PET-MAD-S 1.6 (machine-learned potential) run on NaCl, (110) surface plane, thickness t = 4.0 Å finished: surface energy per unit area = 0.35 J m-2; vs experiment: NaCl (Fm-3m): surface energy 0.3 J/m² (single crystal)
r²SCAN run on ordered PtGe0.5Si0.5 (space group Pmn21), (100) surface plane, thickness t = 5.4 Å finished: mean nearest-neighbour distance = 2.408 Å, vertical distance between the film's topmost and bottommost nuclei = 3.794 Å, minimum distance between any two atoms = 2.368 Å
PBEsol run on ordered Ge0.125Si0.875 (space group C2/m) finished: calculated widest DOS gap near the Fermi level EF = 0.475 eV, calculated E_LUMO − E_HOMO = 0.475 eV
PBE run on CrMoCN (space group Pmm2), V_Cr⁰, 32 atoms per supercell finished: average outward relaxation of the first-neighbor shell around the defect = 0.084 Å, largest atomic shift in the host crystal = 0.116 Å
PBE+D3(BJ) run on WSTe (space group P-3m1), free-standing 2D crystal, thickness of 5 layers (remark: doubtful) finished: conduction band minimum below the vacuum level = 4.68 eV
PBEsol run on InGaAlAs3 (space group Imm2), (010) surface plane, thickness t = 6.2 Å (remark: doubtful: it includes the strain energy of another functional's geometry) finished: surface energy per unit area = 0.71 J m-2
PBE run on MgCdSn2Se4 (space group Cmmm) finished: lattice parameter a = 8.293 Å, b-axis lattice constant = 11.72 Å, unit-cell parameter c = 4.145 Å
PBEsol run on V4GaS8 (space group F-43m), (001) surface, 14.4 Å film finished: mean nearest-neighbour distance = 2.280 Å, vertical distance between the film's topmost and bottommost nuclei = 12.31 Å, minimum distance between any two atoms = 2.204 Å
PBEsol run on ordered W0.75Mo0.25 (space group Immm), (010) surface plane, thickness t = 4.5 Å finished: surface energy per unit area = 3.33 J m-2
PBE run on Ga2AlAsSb2 (space group Cm), As_Sb⁰ (site 1 of 4), 36-atom supercell, referenced to the pure elements (remark: doubtful) finished: energy of formation = -0.32 eV
PBEsol run on ordered Si0.5Ge0.5 (space group I-4m2), Si_Ge⁰ (next to 2 Ge and 2 Si), -0.8% biaxial (001) strain, 30-atom supercell, Ge-rich conditions finished: energy of formation = -0.06 eV
PBE+D3(BJ) run on 2H-WSSe, free-standing 2D crystal, thickness of 2 layers (remark: doubtful) finished: conduction band minimum below the vacuum level = 3.29 eV